DFT results

[PET-OMAD-S (machine-learned potential)] (100)-oriented Cs5ClBr4 surface (space group I4/m), thickness t = 11.3 Å: surface energy per unit area = 0.11 J m⁻²
[PBEsol] (10-10)-oriented hexagonal close-packed ruthenium surface, thickness t = 11.8 Å (remark: doubtful: it includes the strain energy of another functional's geometry): surface energy per unit area = 3.54 J m⁻²